DFT results

- single interstitial Al atom in a-Al2O3, charge +1, mean over cells' lowest sites: DFT-r2SCAN (remark: this method missed its lab check; a learned potential made the glass) distance from Al to its nearest atom 1.79 Å